DFT results

At the rev-vdW-DF2 level, the band of the antisymmetric deformation of CH3 bonded to N (3 modes per cell) at the reacting site after the step SiMe3(NMe2) → SiMe3* + NMe2* on Mo(110), with half a layer of O in threefold hollows (2×1) (1.1 nm² cell) (remark: such values missed their lab check in r2SCAN+rVV10; the product may have lower forms) shows a harmonic freq. (intensity-weighted avg.) of 1434 cm⁻¹. According to GGA-PBEsol, the band of the torsion of OH bonded to Si (one mode per cell) at the reacting site before the step Hf-O-H* + TiCl4 → Hf-O-TiCl3* + HCl (earlier: HfCl4 binds at O-H and loses Cl as HCl, then H2O replaces the grafted group's Cl with OH, releasing HCl (three times)) on SiO2(101) (α-cristobalite, 4.9 single silanols/nm²) (cell covering 1.6 square nanometres) (remark: such values missed their lab check in r2SCAN+rVV10) has a ν̃_harm of 870 cm⁻¹. At the r²SCAN level, N on O's site next to Si on La's site in hexagonal La2O3 (space group P-3m1) (charge +3, at a 4-fold site of O, C1 symmetry, local vibrational mode: the 3rd highest of 5, mainly a stretch of O-Si) (remark: its lab check passed, but had no case like this) shows a ν_harm of 857 cm⁻¹, a wavenumber ν̃ in the harmonic approximation (Si-30 replacing Si-28 on the defect's Si site) of 847 cm⁻¹ and an ω_harm (¹⁶O→¹⁸O, one O at 1.65 Å from defect Si) of 822 cm⁻¹. At the r2SCAN+rVV10 level, the band of the O-H stretch of weakly hydrogen-bonded OH bonded to Al (4 modes per cell) at the reacting site before the step O-H* + HfCl4 → O-HfCl3* + HCl on AlN(10-10), with one OH on each top Al and one H on each top N (0.9 nm² cell) shows a harmonic freq. (intensity-weighted avg.) of 3751 cm⁻¹ and a harmonic frequency of the deuterated isotopologue (D replacing H) of 2731 cm⁻¹. At the GGA-PBEsol level, the band of the antisymmetric Hf-O stretch of O bonded to three Hf (the 3rd highest in wavenumber of 3 such; one mode per cell) at the reacting site after the step O-H* + O-HfCl3* → (O)2HfCl2* + HCl (earlier: HfCl4 binds at O-H and loses Cl as HCl; one surface proton had also moved) on hydroxylated (001)-oriented monoclinic HfO2 surface with 7.6 × 10¹⁴ bridging OH/cm² (cell covering 1.1 square nanometres) (remark: such values missed their lab check in r2SCAN+rVV10; the product may have lower forms; less sure, as it couples to atoms that were held) shows a ν̃_harm of 586 cm⁻¹. At the r²SCAN level, a complex of interstitial H and S on the P site in zinc-blende InP (charge 0, C3v symmetry, local vibrational mode: the 4th highest of 4 found about its light atoms, in a phonon gap) (remark: its lab check passed, but had no case like this; the structure may be metastable in r2SCAN) shows a ν_harm of 197 cm⁻¹ and a harmonic frequency with ³⁴S substituted for the defect's ³²S of 193 cm⁻¹. According to r2SCAN+rVV10, a loss peak (mostly the O-H stretch of weakly hydrogen-bonded OH bonded to Ga and In) in the infrared difference spectrum (after less before, reacting groups only, field normal to the surface, 20 cm-1 line width) of the step O-H* + O-SiH3* → (O)2SiH2* + H2 (earlier: SiH3(NiPr2) binds at O-H and loses NiPr2 as HNiPr2) on amorphous InGaZnO4 with 6.9 OH/nm² (cell covering 1.2 square nanometres) (remark: such values missed their lab check in r2SCAN+rVV10; one small patch, and a learned potential made the glass; the product may have lower forms) has a ν̃_harm of 3673 cm⁻¹. According to rev-vdW-DF2, the band of the Ge-H stretch of GeH bonded to Ge and two Si (one mode per cell) at the reacting site before the step CH3* + H* → CH4(g) (at two bonded surface atoms (Ge-CH3 and Ge-H)) on otherwise H-saturated Si(110) surface (cell covering 1.3 square nanometres) has a ν̃_harm of 1966 cm⁻¹. According to r2SCAN+rVV10, the band of the symmetric W-F stretch of F bonded to Ru and W (one mode per cell) at the reacting site after the step WF6 → WF5* + F* on Ru(0001), with a quarter layer of O in hcp hollows (2×2) (cell covering 1.0 square nanometres) (remark: such values missed their lab check in r2SCAN+rVV10; the product may have lower forms) has a ν̃_harm of 529 cm⁻¹. At the rev-vdW-DF2 level, the band of the bend of NH bonded to two Si (2 modes per cell) at the reacting site before the step N-H* + B2H6 → N-B2H5* + H2 on β-Si3N4(0001) with NH2 and NH coverages of 6.0 and 6.0 nm⁻² (cell covering 1.5 square nanometres) (remark: such values missed their lab check in r2SCAN+rVV10) shows a harmonic freq. (intensity-weighted avg.) of 1185 cm⁻¹. At the GGA-PBEsol level, the band of the antisymmetric C-H stretch of CH2 bonded to C and S (mixed with the antisymmetric C-H stretch of CH3 bonded to C; one mode per cell) at the reacting site after the step EtSH → SEt* + H* (EtSH dissociates at a bond to H) on bare W(110) (1.1 nm² cell) (remark: such values missed their lab check in r2SCAN+rVV10; the product may have lower forms) shows a ν̃_harm of 3044 cm⁻¹. At the GGA-PBEsol level, the band of the O-H stretch of weakly hydrogen-bonded OH bonded to Si (one mode per cell) on amorphous Si2N2O at surface coverages of 1.7 nm⁻² for NH2, 3.4 nm⁻² for OH and 3.4 nm⁻² for NH (cell covering 1.2 square nanometres) (remark: such values missed their lab check in r2SCAN+rVV10; one small patch, and a learned potential made the glass) shows a ν̃_harm of 3457 cm⁻¹. At the r²SCAN level, interstitial O in wurtzite GaN (space group P6_3mc, hexagonal) (charge -2, C3v symmetry, local vibrational mode: the highest of 3 found about its light atoms, degenerate) shows a ν_harm of 864 cm⁻¹, a harmonic frequency ω with the defect oxygen atom labeled as ¹⁸O instead of ¹⁶O of 859 cm⁻¹ and a harmonic vibrational frequency with one ¹⁴N atom 2.36 Å from the defect's O replaced by ¹⁵N of 841 cm⁻¹. At the GGA-PBEsol level, the band of the C-H stretch of CH3 bonded to N (the 3rd highest in wavenumber of 3 such; 6 modes per cell) at the reacting site after the step O-H* + Hf(NMe2)4 → O-Hf(NMe2)3* + HNMe2 on MgO(111) bearing 13.1 bridging OH per nm² (cell covering 0.9 square nanometres) (remark: such values missed their lab check in r2SCAN+rVV10; the product may have lower forms) shows a harmonic freq. (intensity-weighted avg.) of 2804 cm⁻¹.